{"compound": "Ru3Pd", "space_group": "Fm-3m", "method": "r2SCAN", "largest site-resolved magnetic moment [μ_B]": 1.25, "saturation magnetisation μ_0M_s [T]": 0.51, "spin polarization ratio at the Fermi energy (absolute value) [%]": 2, "energy gain of the FM state over the most stable alternative spin configuration [meV per magnetic atom]": 33}
{"compound": "AlLaLi", "space_group": "Imma, orthorhombic", "method": "r2SCAN", "remark": "the magnetic order is undecided", "largest site-resolved magnetic moment [μ_B]": 0.07, "saturation magnetisation μ_0M_s [T]": 0.04, "spin polarization ratio at the Fermi energy (absolute value) [%]": 12}
{"compound": "MnZn8Mg18O27", "space_group": "R-3m, rhombohedral", "method": "r2SCAN", "remark": "the magnetic order is undecided", "largest site-resolved magnetic moment [μ_B]": 4.19, "saturation magnetisation μ_0M_s [T]": 0.11, "energy gain of the FM state over the most stable alternative spin configuration [meV per magnetic atom]": 0.0}
{"compound": "PbTiS2", "space_group": "R-3m", "method": "r2SCAN", "remark": "the magnetic order is undecided", "largest site-resolved magnetic moment [μ_B]": 0.40, "saturation magnetisation μ_0M_s [T]": 0.07, "spin polarization ratio at the Fermi energy (absolute value) [%]": 35, "energy gain of the FM state over the most stable alternative spin configuration [meV per magnetic atom]": -1}